Simulation summary

Compound; Space group; Case; Method; Result
tetragonal Li3CuO3; P4_2/mnm; spin-paired calculation; r2SCAN+U; formation energy per atom -1.69 eV/atom
monoclinic Hf3Cu2Ga4; Cm; -; r2SCAN meta-GGA; "ρ 10.72 g/cc; formation energy with respect to competing phases 19 meV/atom; E_coh per atom 4.71 eV/atom; DOS(E_F) 0.42 per eV per atom"
A15 Nb3Ir; -; -; r2SCAN meta-GGA; "energy released on H2 uptake 0.49 eV per molecule; relative mass taken up as H2 in the first step 0.86 %"
monoclinic CaV2(PO4)2; C2/c; -; r2SCAN+U; "elastic shear modulus 44 GPa; modulus of elasticity 113 GPa"